compound	case	theory	remark	shortest distance from the molecule's H to the surface's Cu [Å]	net Bader charge of the adsorbed molecule [e]
Cu(111) (clean surface)	hexamethyldisilazane adsorbed, simulation cell cross-section 0.88 nm²	r2SCAN+rVV10	crowded by its periodic images	2.30	-0.06